DFT results

rev-vdW-DF2 run on Sr2Cu [Fm-3m] finished: softest optical mode frequency at q = 0 (negative if unstable) = 103.1 cm-1
r2SCAN meta-GGA run on Sn2Se [P63/mmc] finished: softest optical mode frequency at q = 0 (negative if unstable) = -92.05 cm-1
r2SCAN+D3(BJ) run on K2WO2F4 [C2/m] finished: softest optical mode frequency at q = 0 (negative if unstable) = 45.65 cm-1, average electronic part of the relative permittivity = 2.545, orientationally averaged refractive index in the long-wavelength limit = 1.595
DFT (PBEsol) run on trigonal Ba₃Au₂Cd₂As₄ [P3̄m1, No. 164] finished: softest optical mode frequency at q = 0 (negative if unstable) = 31.71 cm-1
DFT (PBEsol) run on tetragonal ordered CdS₀.₂Te₀.₈ [I4̄, No. 82], +2.25% shear, axes [001] and [110] finished: softest optical mode frequency at q = 0 (negative if unstable) = 40.54 cm-1
PET-MAD-S 1.6+D3(BJ) (machine-learned potential) run on 2H-WS2 [P63/mmc], +2.25% shear strain between [0001] and [1-100] finished: softest optical mode frequency at q = 0 (negative if unstable) = 17.16 cm-1
DFT-LDA run on C11b Ti₂Pd finished: softest optical mode frequency at q = 0 (negative if unstable) = 160.2 cm-1
r2SCAN meta-GGA run on tetragonal ZrSn₂GeO₈ [I4̄, No. 82] finished: softest optical mode frequency at q = 0 (negative if unstable) = 56.45 cm-1, average electronic part of the relative permittivity = 4.646, orientationally averaged refractive index in the long-wavelength limit = 2.156, optical birefringence (extraordinary minus ordinary) = -0.050
r2SCAN meta-GGA run on rhombohedral BaTiO₃, +1.5% [112̄0] uniaxial strain finished: softest optical mode frequency at q = 0 (negative if unstable) = 58.94 cm-1, average electronic part of the relative permittivity = 5.218, orientationally averaged refractive index in the long-wavelength limit = 2.284 [measured: unstrained BaTiO3 (P4mm): electronic permittivity = 5.8 (from n squared), refractive index = 2.365 (at 546 nm)]
PET-MAD-S 1.6 (machine-learned potential) run on KIF2 [P63/mmc] finished: softest optical mode frequency at q = 0 (negative if unstable) = -37.94 cm-1
DFT-LDA run on D03 Cu₃Al, -1% [001] uniaxial strain finished: softest optical mode frequency at q = 0 (negative if unstable) = 165.7 cm-1
r2SCAN meta-GGA run on tetragonal CaCuTeF [P4/nmm, No. 129], -1.5% (001) biaxial strain finished: softest optical mode frequency at q = 0 (negative if unstable) = 46.16 cm-1